First-principles data

Task: estimate the r2SCAN+rVV10 result for a (100)-oriented chalcopyrite zinc germanium phosphide surface (space group I-42d, #122).
Answer: surface formation energy 1.13 J m-2

Task: estimate the DFT (r2SCAN) result for tetragonal Fe2Si2Tm (space group I4/mmm, #139).
Answer: volume per atom 15.2 A^3/atom